DFT results

Q: What does r2SCAN meta-GGA give for Cd3HgS3Se in P3m1 (remark: doubtful)?
A: The average lattice thermal conductivity at 300 K is 2.332 W/(m·K), the lattice thermal conductivity κL along c at 300 K is 1.449 W/(m·K) and the isotropic average of the lattice thermal conductivity tensor at 300 K in the absence of isotopic disorder is 2.369 W/(m·K).

Q: What does PET-OMAD-S (machine-learned potential) give for orthorhombic iron diboride (FeB2) in Pnma (under 20 GPa pressure)?
A: The average lattice thermal conductivity at 300 K is 65.52 W/(m·K) and the isotropic average of the lattice thermal conductivity tensor at 300 K in the absence of isotopic disorder is 68.02 W/(m·K).

Experimentally, unstrained AlN (P63mc) has a thermal conductivity of 260 W/(m K) (substrate ceramic).
Q: What does PET-OMAD-S+D3(BJ) (machine-learned potential) give for B1 aluminum nitride ((110) in-plane biaxial strain of -2%)?
A: The average lattice thermal conductivity at 300 K is 124.9 W/(m·K) and the isotropic average of the lattice thermal conductivity tensor at 300 K in the absence of isotopic disorder is 125.1 W/(m·K).

Q: What does PET-OMat-S (machine-learned potential) give for orthorhombic Cd3 Mg1 S4 in Amm2?
A: The average lattice thermal conductivity at 300 K is 8.551 W/(m·K) and the isotropic average of the lattice thermal conductivity tensor at 300 K in the absence of isotopic disorder is 8.808 W/(m·K).